formula & space group & system & theory & remark & result \\
\hline
CaCoMnGe2 & I-4m2 & (100) face, d_slab = 3.9 Å & PBEsol+SOC & - & density of states N(E) averaged over approximately EF ± 0.2 eV 0.755 states/eV per atom; maximum site-projected spin moment 3.273 Bohr magnetons; maximum absolute m_orb over all atomic sites 0.028 Bohr magnetons \\
ordered PdIn0.75Al0.25 & R3 & substitutional Cd on the In site, 1 in every 12 substituted & PBEsol & doubtful & energy of substitution 0.54 eV \\
SrPd2Zn & C2/m & neutral Sr vacancy (20-fold site), 36-atom cell & r2SCAN & - & density of states N(E) averaged over approximately EF ± 0.4 eV 0.310 states/eV per atom \\
Li3CuCl4 & R3m & (11-20) face, d_slab = 7.6 Å & HSE06 & - & surface energy σ 0.18 J/m^2 \\